* Mo(110), with half a layer of O in threefold hollows (2×1), Cl atom (in Cl2HSi; bonded to Si; one of 2 alike) of reacted SiHCl3 (split into Cl2HSi (on O) and Cl (on Mo)), coverage 0.89 per nm²: r²SCAN ΔSCF on r²SCAN+rVV10 geometries (remark: its lab check passed, but had no case like this; other products may be lower) binding energy Eb of the chlorine 2p3/2 level with respect to the Fermi energy after calibration to one experimental line 200.25 eV
* GaSb (F-43m), perfect screw dislocation, Burgers vector 1/2⟨110⟩, line along ⟨110⟩, core structure: glide set, reconstructed with a double period, dipole array with cores 21 Å apart: HSE06 on r²SCAN geometries (remark: not checked against measurements) total dislocation energy per unit length, core plus elastic 0.650 eV/Å
* surface decomposition of CH3CH2CH2CH3* to CH3CH2CH2CH2* + H* on the Al termination of θ-CuAl2(001): optB88-vdW//rev-vdW-DF2 (remark: not checked against measurements) surface reaction energy ΔE, each adsorbate in its own cell 0.22 eV
* the gas-phase dissociation SiH2BrI⁻ → SiHBrI⁻ + H: ωB97M-V//ωB97X-D3(BJ) (remark: not checked against measurements) dissociation energy (T = 0 K) 1.90 eV
* monoclinic HfO2 (P21/c), F on O's site next to interstitial F, charge 0, on the O site with 3 Hf at 2.04 to 2.14 Å, atom: F with 3 Hf at 2.19 to 2.32 Å, 1 F at 2.21 Å and 5 O at 2.37 to 2.60 Å, part of the defect: PBEsol ΔSCF on r²SCAN geometries (remark: such values missed their lab check, which had only other elements) F 1s core-level shift with respect to F_O in the +1 charge state -1.03 eV
* zincblende SiGe, Si-site Pt, an ordered alloy, net spin 2 μB at charge 0 and 1 μB at charge -1: HISS (remark: the same atoms are lower as another defect; the spin is unsure; a lower electronic state was found; from an extrapolated curve; such barriers missed their lab check, and real ones can be far lower) classical barrier for hole capture at charge state -1 (configuration-coordinate diagram) 0.65 eV
* ZnSe, Se-site As, with the pure elements as reservoirs: r²SCAN with HSE06 band edges (remark: not checked against measurements) formation energy for EF in the middle of the band gap 1.78 eV, q minimizing the formation energy E_f(q) at EF = Eg/2 above the VBM -1 e
* isolated neutral Cr–Cr diatomic system, lowest electronic state found, head-on collision, by centre-of-mass energy: scalar-relativistic ωB97M-V (remark: not checked against measurements) turning-point distance for a collision energy of 1000 eV 0.507 Å, turning-point distance for a collision energy of 3000 eV 0.3416 Å
* quartz (SiO2) (P3221), Si-site Sc, charge 0, spin 1/2, about C1 symmetry, nucleus: O with 1 Si at 1.59 Å and 1 Sc at 1.91 Å, 2.94 Å from the atom with the most spin: PBEsol on HSE06 geometries (remark: HSE06, which gave the structure, may spread the hole too far; the sign means little, as η is near 1) ¹⁷O nuclear quadrupole coupling e²Qq/h 2.64 MHz
* freestanding (100)-oriented film of θ-phase Al2O3 (C2/m, 6 cation layers thick), indexed on a 11.8 × 2.9 × 5.6 Å cell, 2×1 cell, with 2 HCl taken up on each face per 33 Å² cell: r²SCAN+rVV10 (remark: not checked against measurements) ⟨d(Cl–cation)⟩ for surface Cl bound to 1 cation 2.25 Å, mean q_Bader of surface Cl bound to 1 cation -0.77 e, average charge from Bader analysis for surface ClH not attached to any cation -0.03 e, average surface M–O_3c bond length 1.83 Å, Bader partial charge averaged over surface oxygen atoms bridging 3 cations -1.66 e, average M–OH bond length for surface OH coordinated to 3 cations 2.04 Å
* CH3NH2(ads) on Ru(0001): detailed balance with unit sticking on rev-vdW-DF2 (remark: this method missed its lab check on binding energies) lg(k_des/s⁻¹) at T = 200 °C 2.8, lg(k_des/s⁻¹) at T = 300 °C 5.2, lg(k_des/s⁻¹) at T = 400 °C 6.8
* non-crystalline Si3N4 with 4.3 surface NH2 and 4.3 surface NH per square nanometer, tricarbonyl(1,3-cyclohexadiene)ruthenium adsorbed on a full inhibitor layer of acetic acid (bound by AcOH + NH2* → C2H3O2* + NH3; 4.3 per nm²), less one molecule per cell,, 1.16 nm² cell: transition-state theory on ωB97M-V//r²SCAN+rVV10 (remark: not checked against measurements; one patch of a glass that a learned potential made; the slab has a lower form; with estimated vibrations) molecular desorption activation energy from the local Arrhenius slope at 250 °C 0.78 eV, decadic logarithm of the molecular desorption rate constant in s⁻¹ at 150 °C 8.7, decadic logarithm of the molecular desorption rate constant in s⁻¹ at 250 °C 10.5, decadic logarithm of the molecular desorption rate constant in s⁻¹ at 350 °C 11.7
* gaseous SnF2Br, name: bromodifluorotin: binary-encounter-Bethe (BEB) theory on Hartree-Fock orbitals with an ωB97M-V threshold (remark: not checked against measurements) electron-impact ionization rate constant (Maxwellian EEDF, Te = 2 eV) 1.3e-16 m³/s, electron-impact ionization rate constant (Maxwellian EEDF, Te = 3 eV) 1.3e-15 m³/s, electron-impact ionization rate constant (Maxwellian EEDF, Te = 5 eV) 9.4e-15 m³/s, electron-impact ionization rate constant (Maxwellian EEDF, Te = 10 eV) 5.3e-14 m³/s
* polar orthorhombic (Pca21) Hf0.5Zr0.5O2 with Al on 6.25% of the cation sites and compensating vacancies on 1.56% of the O sites, clamped to the polar phase's (111) plane at -2% biaxial strain, in its own lowest orientation, one quasi-random Hf15Zr15Al2O63 cell: HSE06 on r²SCAN+rVV10 geometries (remark: not checked against measurements; the polar phase is strongly distorted; the best-oriented polar phase is strongly distorted) film energy relative to the polar orthorhombic phase (Pca2_1) film 0.0 meV per formula unit
* CH3CH2CH3_ad → CH3CH2CH2_ad + H_ad on the (010) facet of ScSi terminated by both Sc and Si (axis lengths c < a < b): RPBE//rev-vdW-DF2 (remark: the program warned about an electronic state) transition-state energy referenced to the vapor-phase reactant 1.51 eV
* free-standing (111) slab of monoclinic (P21/c) ZrO2 with 5 cation layers, with 1 H2O taken up on each face per 49 Å² cell: r²SCAN+rVV10 (remark: this method missed its lab check) specific surface energy (mean of both faces, relative to the crystal and free H2O at 0 K) 1.00 J/m2, E_ads per H2O on the clean slab (negative if exothermic) -1.726 eV
* interstitial O in a stack with an a-Al2O3 dielectric and W(110) top and bottom electrodes, 1.5 Å from the electrode's outer plane at interface 2, 8.8×10¹³ per cm²: LAK (remark: one site in one model; only its sign was checked against measurements) electron barrier shift (positive for an increase in effective work function) 0.18 eV
* freestanding (010)-oriented Hf0.5Zr0.5O2 thin film 6 cation layers thick, cut from the ferroelectric orthorhombic Pca2_1 phase, polar axis c, Hf and Zr in alternate planes, with 1 × (O replaced by NH) on each face per 27 Å² cell: r²SCAN+rVV10 (remark: not checked against measurements; sensitive to the arrangement of H) abs(E_vac(top face) − E_vac(bottom face)) 0.04 eV, ionization potential change ΔI compared with the bare slab (bulk valence band top to vacuum level, both faces averaged) -0.84 eV
* Sc substituting for Al at the coincidence interface of Al3Sc(111) with Ta-terminated WC-type TaN(0001), one antisite atom per 0.87 nm², matched at 1:4 surface cells, rotated by 0°, TaN strained by -1.6% and -1.6%: r2SCAN meta-GGA (remark: this method missed its lab check; an idealized interface, with no sites tried inside the TaN; the host has moments that may be an artifact; the conductor would break within itself first) change in work of separation per antisite atom from the Rice–Wang model, antisite on the TaN fracture surface, negative for embrittlement -0.58 eV, ΔW_sep, antisite on the TaN fracture surface, per unit area -0.11 J/m2
* fluorinated bixbyite Y2O3(111), with 3.1 F per nm², reaction Y(CH3)* + F* + CH4(g) → Y(CH3)2* + HF(g) at a top Y atom (originally bonded to 3 O and 3 F), 1.94 nm² cell: RPBE//r²SCAN+rVV10 (remark: not checked against measurements; a state may be metastable) ΔE of ligand uptake 3.13 eV
* the gas-phase reaction GaEt3(PMe3) → GaEt3 + PMe3: a collision-limit estimate on r²SCAN-D4//PBE0-D3(BJ) (remark: not checked against measurements) upper limit of log10 k∞ (k∞ in s⁻¹) at 200 °C 9.6, upper limit of log10 k∞ (k∞ in s⁻¹) at 300 °C 11.2, upper limit of log10 k∞ (k∞ in s⁻¹) at 400 °C 12.3
* low-density a-InGaZnO4 model with ρ = 5.53 g·cm⁻³, O atom (neighbours Ga at 1.90 Å (which has 5 O), In at 2.25 Å (6 O), In at 2.25 Å (6 O), In at 2.32 Å (5 O)), defect-free, quenched sample 1, 1 eV broadening, energy scale calibrated to ZnO's measured peak: LAK with a full core hole on r²SCAN geometries (remark: such values missed their lab check; a learned potential made the glass) O K-edge absorption threshold (taken at a cross-section of 0.25 Mb) 531.49 eV, O K-edge XAS centroid (528–548 eV) 538.79 eV, energy of the 1st of 3 peaks in the oxygen K-edge X-ray absorption spectrum 534.8 eV, O K-edge photoabsorption peak location (no. 2 of 3) 539.0 eV, energy of the 3rd of 3 absorption maxima at the oxygen K edge 546.4 eV
* HfCl4 on clean GaAs(110), coverage 0.74 per nm², intact: ωB97M-V//r²SCAN+rVV10 (remark: the same calculation in r2SCAN+rVV10 missed its lab check) adsorption energy, defined as E(adsorbate/surface) − E(surface) − E(free adsorbate) -1.28 eV
* Hf0.5Zr0.5O2:Ba (3.12 cat%) in the monoclinic P21/c phase with compensating V_O on 1.56% of sites, clamped to the polar phase's (111) plane at -1% biaxial strain, in its own lowest orientation, one quasi-random Zr16Hf15BaO63 cell: r2SCAN meta-GGA (remark: not checked against measurements; the monoclinic phase is strongly distorted) shortest pseudocubic lattice parameter 5.094 Å, length of the middle pseudocubic axis 5.182 Å, maximum pseudocubic lattice parameter 5.416 Å